First-principles data

Calculations on decohesion at a (111) layer of calcium atoms substituting for copper in Cu (copper) (space group No. 225) (Ca coverage 4.52 atoms nm⁻² or 1 per 4 primitive 1×1 cells of the plane, no net cell charge, cut through a 2.06 Å interlayer gap, Ca embedded in the bulk before separation) with DFT (r2SCAN) yield a Bader charge on Ca of 1.15 e, a nearest Ca–Cu separation of 2.527 Å and a sheet-normal dilatation of 0.36 Å.

With LAK on r2SCAN geometries, we obtain for an O atom (bonded to 3 In; 2.72 Å from the defect) at an O vacancy holding one H (charge +1; as H on metal; the missing O was bonded to 4 In; nearest metals In at 2.1 Å, In at 2.2 Å, In at 2.8 Å, Zn at 3.2 Å and In at 3.2 Å) in amorphous indium zinc oxide with an atomic In:Zn ratio of 1:1 (remark: such values missed their lab check; a learned potential made the glass; includes a lasting rearrangement of the glass) a ¹⁷O NMR quadrupolar coupling parameter C_Q of 4.45 MHz.

With rev-vdW-DF2//PBE0-D3(BJ), we obtain for the gas-phase reaction CH2C(OH)CHCO → CH2C(O)CHCO + H (remark: not checked against measurements) a ΔHr(T = 298 K) of 332.5 kJ mol⁻¹.

Calculations on a shorted capacitor of polar (Pca21) Hf0.5Zr0.5O2 (111) between Pt(111) electrodes (6 cation planes thick, ordered alloy, fcc Pt strained to fit the film, abrupt single-domain model, polarization counted from cubic fluorite, polarized from bottom to top, with one O vacancy in the outermost layer at the top interface, one per 45 Å², neutral cell, planes counted from the interface that the polarization points away from) with r2SCAN+rVV10 (remark: not checked against measurements; an electrode reconstructed) yield an average cation Bader charge in cation layer 1 of 2.62 e, an average cation Bader charge in cation layer 2 of 2.67 e, an average cation Bader charge in cation layer 3 of 2.67 e, an average cation Bader charge in cation layer 4 of 2.67 e, an average cation Bader charge in cation layer 5 of 2.67 e and an average cation Bader charge in cation layer 6 of 2.53 e.